formula & space group & functional & calculated density [g/cm³] & average nearest-neighbor distance ⟨d_NN⟩ [angstrom] & unit-cell edge length a [angstrom] & lattice parameter c [angstrom] & average of the 6 shortest interatomic distances from the P site [angstrom] \\
\hline
Sc2SeP & #166 & DFT-r2SCAN & 4.231 & 2.655 & 3.790 & 18.91 & 2.611 \\